DFT results

Crystal	Symmetry	Method	Result
CdCu₂GeSeS₃	Cm, #8	HSE06 with spin–orbit coupling	undoped conductivity over relaxation time (900 K) 0.0011 ×10¹⁸ per Ω m s
Ag₂La	Imma, #74	r²SCAN	superconducting gap 0.15 meV; gap spread 38 %; London penetration depth 63 nm; coherence length 380 nm; Sommerfeld coefficient with phonon enhancement 9.0 mJ/(K² mol of formula units); states of both spins at Fermi level 0.81 per eV per atom